{"compound": "Sn2Pb8S5Se5", "space_group": "P-1", "system": "neutral antisite sulfur on the selenium sublattice (site 1 of 3), 40-atom cell, μi = μi(pure element)", "method": "PET-MAD-S 1.6 (machine-learned potential)", "E_f [eV]": -0.03}
{"compound": "Si3C", "space_group": "P-3m1", "method": "LAK", "density of states within about 0.4 eV of the Fermi energy [states/eV per atom]": 0.103}